First-principles data

| Formula | Space group | System | Theory | Maximum host-atom displacement [Å] |
|---|---|---|---|---|
| NbTaK2O6 | Fm-3m | neutral oxygen self-interstitial (O_i), 30-atom cell | DFT-PBE | 0.304 |
| Al4GaN5 | C2/m | neutral nitrogen self-interstitial (N_i), 30-atom cell | DFT-PBE | 0.593 |
| Sc3In2N5 | C2/m | neutral O interstitial, 30-atom cell | DFT-PBEsol | 0.500 |
| Ge2Si3C3Sn2 | P3m1 | neutral silicon on the carbon site (SiC) (site 2 of 3), 30-atom cell | DFT-r2SCAN | 0.385 |
| GaCsS2-mC16 | - | neutral cesium self-interstitial (Cs_i), 32-atom cell | DFT-PBE | 1.575 |
| Mg2SiGeO6 | Cm | neutral oxygen self-interstitial (O_i), 30-atom cell | DFT-PBE | 0.751 |
| GeSi2C2Sn | I-4m2 | neutral silicon vacancy (VSi), 30-atom cell | DFT-r2SCAN | 0.489 |
| titanium monosilicide (TiSi) | Cmmm | neutral boron in an interstitial position (B_i), 32-atom cell | DFT-PBEsol | 0.802 |
| ScInCu2O4 | P-3m1 | neutral oxygen vacancy (VO) (site 1 of 2), 32-atom cell | DFT-PBEsol | 0.321 |
| Tl4GeSnF12 | P-3m1 | neutral thallium self-interstitial (Tl_i), 36-atom cell | DFT (LDA) | 2.247 |
| hieratite (KSF) | - | neutral hydrogen in an interstitial position (H_i), 36-atom cell | DFT-PBEsol | 0.006 |
| FeNiSb | R3m | neutral iron vacancy (VFe), 24-atom cell | DFT-r2SCAN | 0.087 |
| high-temperature tetragonal niobyl phosphate | - | neutral oxygen self-interstitial (O_i), 28-atom cell | DFT-PBEsol | 0.514 |
| Cd2AsI | R3m | neutral cadmium vacancy (VCd) (4-fold site), 28-atom cell | DFT-PBEsol | 0.207 |
| FeLaSi | P4/nmm | neutral iron self-interstitial (Fe_i), 24-atom cell | DFT-r2SCAN | 0.283 |
| beta-trisilicon tetranitride | P6_3/m | neutral oxygen in an interstitial position (O_i), 28-atom cell | DFT-PBEsol | 0.175 |
| ZnBe3O3Se | Pm | neutral zinc self-interstitial (Zn_i), 32-atom cell | DFT-PBEsol | 2.194 |
| Ge2As2Te5 | P-3m1 | neutral F interstitial, 36-atom cell | rev-vdW-DF2 | 0.065 |
| Ta2Ba2O7 | Imma | neutral copper in an interstitial position (Cu_i), 44-atom cell | DFT-PBE | 0.403 |
| w-aluminium nitride | - | neutral aluminum self-interstitial (Al_i), under +1% of biaxial strain in the (0001) plane, 36-atom cell | DFT-PBEsol | 1.415 |
| In2AsSb | P3m1 | neutral Sb interstitial, 36-atom cell | DFT-PBEsol | 0.189 |
| ZrTiS4 | P-3m1 | neutral S interstitial, 24-atom cell | PBE+D3(BJ) | 0.388 |
| PtRh | P4/mmm | neutral boron in an interstitial position (B_i), 32-atom cell | DFT-PBE | 0.120 |
| C15 Zn2Zr | Fd-3m | neutral boron in an interstitial position (B_i), 24-atom cell | DFT-r2SCAN | 0.571 |